Calculated properties

When N on O's site next to Si on Hf's site in HfO2 in Pca21 (in its lowest form at each charge) is calculated with DFT (r2SCAN) (remark: not checked against measurements), the minimum eigenvalue of the elastic dipole tensor P(q = -1), electron chemical potential at the VBM (positive for a defect that expands the host) is -2.6 eV, the intermediate principal value of the elastic dipole tensor (positive = expansive) for charge state -1, Fermi level at the VBM is 5.5 eV and the largest elastic dipole eigenvalue at charge -1, Fermi energy at the valence-band maximum (positive if the lattice expands) is 13.1 eV. When the vacancy-vacancy pair (V_{O}–V_{O}) in wurtzite beryllia (ground-state structure at each charge state q) is calculated with DD-r2SCAN (remark: not checked against measurements), the minimum eigenvalue of the elastic dipole tensor P(q = +1), electron chemical potential at the VBM (positive for a defect that expands the host) is -2.8 eV, the intermediate principal value of the elastic dipole tensor (positive = expansive) for charge state +1, Fermi level at the VBM is -1.9 eV and the largest elastic dipole eigenvalue at charge +1, Fermi energy at the valence-band maximum (positive if the lattice expands) is 3.8 eV. When an interstitial nitrogen atom in 3C-silicon carbide in F4̄3m, cubic (ground-state structure at each charge state q) is calculated with DFT (r2SCAN) (remark: the spin is unsure; not checked against measurements), the minimum eigenvalue of the elastic dipole tensor P(q = +1), electron chemical potential at the VBM (positive for a defect that expands the host) is 5.8 eV, the intermediate principal value of the elastic dipole tensor (positive = expansive) for charge state +1, Fermi level at the VBM is 14.3 eV and the largest elastic dipole eigenvalue at charge +1, Fermi energy at the valence-band maximum (positive if the lattice expands) is 25.1 eV. When the zinc-vacancy pair (Zn_{Ga}–V_{Ga}) in beta-gallia (minimum-energy geometry along the jump path) is calculated with DFT (r2SCAN) (remark: the pair may not be bound; a rival form or path lies close; not checked against measurements), the minimum eigenvalue of the elastic dipole tensor P(q = -4), electron chemical potential at the VBM (positive for a defect that expands the host) is 1.8 eV, the intermediate principal value of the elastic dipole tensor (positive = expansive) for charge state -4, Fermi level at the VBM is 11.2 eV and the largest elastic dipole eigenvalue at charge -4, Fermi energy at the valence-band maximum (positive if the lattice expands) is 15.2 eV. We ran hybrid DFT (HSE06) on vanadium replacing silicon in beta-silicon nitride (ground-state structure at each charge state q) (remark: the supercell may bias an open shell's anisotropy; not checked against measurements) and found that its lowest principal elastic dipole moment at charge 0 (positive sign: defect expands the lattice) is 6.7 eV, its intermediate principal elastic dipole component, charge 0 (sign convention: positive = expansive) is 8.9 eV and its largest principal value of the elastic dipole tensor in charge state 0 (positive for lattice expansion) is 11.9 eV. When a substitutional gold dopant in diamond cubic silicon in Fd3̄m, cubic (ground-state structure at each charge state q) is calculated with DFT (r2SCAN) (remark: the spin is unsure), the minimum eigenvalue of the elastic dipole tensor P(q = +1), electron chemical potential at the VBM (positive for a defect that expands the host) is -3.0 eV, the intermediate principal value of the elastic dipole tensor (positive = expansive) for charge state +1, Fermi level at the VBM is -3.0 eV and the largest elastic dipole eigenvalue at charge +1, Fermi energy at the valence-band maximum (positive if the lattice expands) is 10.6 eV. We ran DFT (r2SCAN) on bismuth replacing zirconium in monoclinic zirconium oxide in P2₁/c, monoclinic (ground-state structure at each charge state q) (remark: not checked against measurements) and found that its minimum eigenvalue of the elastic dipole tensor P(q = +1), electron chemical potential at the VBM (positive for a defect that expands the host) is -0.2 eV, its intermediate principal value of the elastic dipole tensor (positive = expansive) for charge state +1, Fermi level at the VBM is 5.0 eV and its largest elastic dipole eigenvalue at charge +1, Fermi energy at the valence-band maximum (positive if the lattice expands) is 5.9 eV. When calcium replacing gallium in wurtzite gallium(III) nitride (ground-state structure at each charge state q) is calculated with DD-r2SCAN (remark: not checked against measurements), the minimum eigenvalue of the elastic dipole tensor P(q = +1), electron chemical potential at the VBM (positive for a defect that expands the host) is 12.5 eV, the intermediate principal value of the elastic dipole tensor (positive = expansive) for charge state +1, Fermi level at the VBM is 17.5 eV and the largest elastic dipole eigenvalue at charge +1, Fermi energy at the valence-band maximum (positive if the lattice expands) is 17.8 eV. We ran hybrid DFT (HSE06) on an interstitial carbon atom in rhombohedral perovskite lanthanum aluminum oxide (minimum-energy geometry along the jump path) (remark: rough, as the host's stress is far from linear; a rival form or path lies close; depends on the cell's size; not checked against measurements) and found that its minimum eigenvalue of the elastic dipole tensor P(q = +4), electron chemical potential at the VBM (positive for a defect that expands the host) is 14.9 eV, its intermediate principal value of the elastic dipole tensor (positive = expansive) for charge state +4, Fermi level at the VBM is 24.7 eV and its largest elastic dipole eigenvalue at charge +4, Fermi energy at the valence-band maximum (positive if the lattice expands) is 42.9 eV. We ran DFT (r2SCAN) on B on C's site next to a vacancy of C in rock-salt TiC in Fm-3m (in the lowest form on its migration path) (remark: a rival form or path lies close; not checked against measurements) and found that its lowest principal value of the force dipole tensor (positive when it dilates the crystal) is 3.9 eV, its middle principal value of the elastic dipole tensor Pij (positive = expands the crystal) is 4.6 eV and its maximum eigenvalue of the elastic dipole tensor Pij (positive = expansive) is 6.0 eV. When the fluorine-fluorine pair (F_{O}–Fᵢ) in alpha-quartz silicon dioxide (ground-state structure at each charge state q) is calculated with hybrid DFT (HSE06) (remark: the pair may not be bound; not checked against measurements), the minimum eigenvalue of the elastic dipole tensor P(q = -2), electron chemical potential at the VBM (positive for a defect that expands the host) is 1.9 eV, the intermediate principal value of the elastic dipole tensor (positive = expansive) for charge state -2, Fermi level at the VBM is 4.3 eV and the largest elastic dipole eigenvalue at charge -2, Fermi energy at the valence-band maximum (positive if the lattice expands) is 6.8 eV. When the boron-magnesium pair (B_{C}–Mg_{C}) in cubic diamond (carbon) (ground-state structure at each charge state q) is calculated with DD-r2SCAN, the minimum eigenvalue of the elastic dipole tensor P(q = -1), electron chemical potential at the VBM (positive for a defect that expands the host) is 23.8 eV, the intermediate principal value of the elastic dipole tensor (positive = expansive) for charge state -1, Fermi level at the VBM is 37.6 eV and the largest elastic dipole eigenvalue at charge -1, Fermi energy at the valence-band maximum (positive if the lattice expands) is 37.6 eV. When a vacancy of Hf next to interstitial H in HfZrO4 in Pc (an ordered alloy, in its lowest form at each charge) is calculated with hybrid DFT (HSE06) (remark: not checked against measurements), the minimum eigenvalue of the elastic dipole tensor P(q = -3), electron chemical potential at the VBM (positive for a defect that expands the host) is 3.2 eV, the intermediate principal value of the elastic dipole tensor (positive = expansive) for charge state -3, Fermi level at the VBM is 12.4 eV and the largest elastic dipole eigenvalue at charge -3, Fermi energy at the valence-band maximum (positive if the lattice expands) is 14.4 eV. We ran DFT (r2SCAN) on the tin-vacancy pair (Sn_{In}–V_{In}) in IGZO (InGaZnO₄) in P2/m, monoclinic (cations ordered, energetically most favourable configuration at each charge) (remark: not checked against measurements) and found that its minimum eigenvalue of the elastic dipole tensor P(q = -2), electron chemical potential at the VBM (positive for a defect that expands the host) is -5.4 eV, its intermediate principal value of the elastic dipole tensor (positive = expansive) for charge state -2, Fermi level at the VBM is -2.8 eV and its largest elastic dipole eigenvalue at charge -2, Fermi energy at the valence-band maximum (positive if the lattice expands) is -0.9 eV. When the hydrogen-oxygen pair (Hᵢ–Oᵢ) in bixbyite indium sesquioxide in Ia3̄, cubic (ground-state structure at each charge state q) is calculated with hybrid DFT (HSE06) (remark: the pair may not be bound; the supercell may bias an open shell's anisotropy; not checked against measurements), the minimum eigenvalue of the elastic dipole tensor P(q = +2), electron chemical potential at the VBM (positive for a defect that expands the host) is 11.6 eV, the intermediate principal value of the elastic dipole tensor (positive = expansive) for charge state +2, Fermi level at the VBM is 14.6 eV and the largest elastic dipole eigenvalue at charge +2, Fermi energy at the valence-band maximum (positive if the lattice expands) is 19.2 eV. When carbon replacing lanthanum in A-lanthanum(III) oxide (ground-state structure at each charge state q) is calculated with DFT (r2SCAN) (remark: the same atoms are lower as another defect; the supercell may bias an open shell's anisotropy; not checked against measurements), the minimum eigenvalue of the elastic dipole tensor P(q = -3), electron chemical potential at the VBM (positive for a defect that expands the host) is 11.8 eV, the intermediate principal value of the elastic dipole tensor (positive = expansive) for charge state -3, Fermi level at the VBM is 18.9 eV and the largest elastic dipole eigenvalue at charge -3, Fermi energy at the valence-band maximum (positive if the lattice expands) is 23.5 eV. We ran hybrid DFT (HSE06) on silver replacing tin in rutile stannic oxide (ground-state structure at each charge state q) (remark: not checked against measurements) and found that its minimum eigenvalue of the elastic dipole tensor P(q = +1), electron chemical potential at the VBM (positive for a defect that expands the host) is -7.5 eV, its intermediate principal value of the elastic dipole tensor (positive = expansive) for charge state +1, Fermi level at the VBM is -3.5 eV and its largest elastic dipole eigenvalue at charge +1, Fermi energy at the valence-band maximum (positive if the lattice expands) is -2.3 eV. We ran RPBE on In on Ni's site in MnP-type NiSi in Pnma (remark: not checked against measurements) and found that its lowest principal value of the force dipole tensor (positive when it dilates the crystal) is 12.7 eV, its middle principal value of the elastic dipole tensor Pij (positive = expands the crystal) is 17.7 eV and its maximum eigenvalue of the elastic dipole tensor Pij (positive = expansive) is 18.6 eV. We ran hybrid DFT (HSE06) on the boron-lithium pair (B_{Al}–Li_{Al}) in wurtzite aluminum nitride in P6₃mc, hexagonal (ground-state structure at each charge state q) (remark: not checked against measurements) and found that its lowest principal elastic dipole moment at charge 0 (positive sign: defect expands the lattice) is -10.5 eV, its intermediate principal elastic dipole component, charge 0 (sign convention: positive = expansive) is -7.8 eV and its largest principal value of the elastic dipole tensor in charge state 0 (positive for lattice expansion) is -4.7 eV. We ran DD-r2SCAN on an interstitial ruthenium atom in sapphire (aluminium oxide) (ground-state structure at each charge state q) (remark: the supercell may bias an open shell's anisotropy; not checked against measurements) and found that its minimum eigenvalue of the elastic dipole tensor P(q = +3), electron chemical potential at the VBM (positive for a defect that expands the host) is 15.6 eV, its intermediate principal value of the elastic dipole tensor (positive = expansive) for charge state +3, Fermi level at the VBM is 15.6 eV and its largest elastic dipole eigenvalue at charge +3, Fermi energy at the valence-band maximum (positive if the lattice expands) is 62.1 eV.